Simulation summary

crystal & symmetry & theory & result \\
\hline
FeK2P2O6 & No. 12 & HSE06 & largest magnitude of the magnetisation integrated over one Fe-centred atomic sphere 3.52 μB \\
AlGaMnO4 & No. 63 & HSE06 & largest magnitude of the magnetisation integrated over one Mn-centred atomic sphere 4.28 μB \\
CeCoCl6 & P-1 & HSE06 & largest magnitude of the magnetisation integrated over one Co-centred atomic sphere 2.69 μB \\
InCrO4 & Cmcm & HSE06 & largest magnitude of the magnetisation integrated over one Cr-centred atomic sphere 0.79 μB \\
Cr2YCaO8 & No. 22 & HSE06 & largest magnitude of the magnetisation integrated over one Cr-centred atomic sphere 0.77 μB \\
Mg14FeVO16 & P4/mmm & HSE06 & largest magnitude of the magnetisation integrated over one Fe-centred atomic sphere 3.44 μB; largest magnitude of the magnetisation integrated over one V-centred atomic sphere 2.19 μB \\
SrLaAs2O8 & No. 82 & HSE06 & largest magnitude of the magnetisation integrated over one O-centred atomic sphere 0.14 μB \\
Sn2InCeBr8 & No. 10 & HSE06 & largest magnitude of the magnetisation integrated over one Ce-centred atomic sphere 0.99 μB \\